First-principles data

1. GeSi$_7$Ti$_3$W (P2), $\mathrm{Vac_{Si}}^{0}$ (site 6 of 7), 36-site supercell: r2SCAN+SOC DOS near E$_F$ (about ±0.4 eV) 0.366 states/eV per atom
2. Pt8Ag3PdGe4 (Cm): HISS+SOC DOS near E$_F$ (about ±0.4 eV) 0.265 states/eV per atom
3. cubic CaSiO3 perovskite (Pm-3m), Lu substituting for Ca, 1 in 8: r²SCAN (remark: doubtful) net μ$_{spin}$ per cell 0.042 μ_B, maximum spin magnetic moment on a single atom 0.006 μ_B
4. Mo$_4$TaTi(100) slab (Cmmm), 8.9 Å thick film: r2SCAN+SOC (remark: doubtful: it includes the strain energy of another functional's geometry) surface energy per unit area 2.83 J m-2
5. CdHg$_3$Te$_5$Zn (Cm), $\mathrm{Vac_{Hg}}^{0}$ (site 1 of 3), 30-atom supercell, elemental reference states: r2SCAN+SOC (remark: doubtful: it includes the strain energy of another functional's geometry) E$_{form}$ 1.39 eV
6. Nb$_2$O$_8$TiW(100) slab (Cmmm), 10.2 Å thick film: SCAN+rVV10 theoretical electronic band gap 0.00 eV
7. Ba$_3$MgSe$_8$Y$_3$ (R$\bar{3}$m), $\mathrm{Vac_{Y}}^{0}$, 30-atom supercell, elemental reference states: PET-OMAD-S (machine-learned potential) E$_{form}$ 4.75 eV
8. C$_7$Hf$_5$Ta$_2$ (P$\bar{1}$), $\mathrm{Ta_{Hf}}^{0}$ (site 2 of 3), 28-site supercell: r2SCAN+SOC DOS near E$_F$ (about ±0.4 eV) 0.212 states/eV per atom